Computed values

When MgNd2TiO6 [P21/c] is calculated with MS0, the largest spin moment on one atom is 2.532 μB.

We ran DFT (r2SCAN) on NaBC (11-20) [P63/mmc] (8.4 Å thick film) and found that its theoretical band gap is 1.49 eV.